Calculations on a Zn atom (with a share of the trapped electrons; neighbours O at 1.98, 2.05 and 2.07 Å; nearest metal In at 2.57 Å; 2.03 Å from the defect) at an O vacancy (charge 0; the missing O was bonded to 3 In and 1 Zn; nearest metals In at 1.7 Å, Zn at 2.0 Å, In at 2.5 Å, In at 2.9 Å and In at 2.9 Å) in a-InGaZnO4 (low density, 5.53 g/cc) with DFT (r2SCAN) (remark: a learned potential made the glass) yield a ns(defect) − ns(no defect) within the same atom's sphere of 0.08.